Calculations on MgCuAgGeO4 in I-4 with PBEsol (remark: doubtful: the cell and its end members may not have kept one structure) yield a mixing energy relative to MgAg2GeO4 and MgCu2GeO4 in the I-4 structure of 7.268 meV/atom.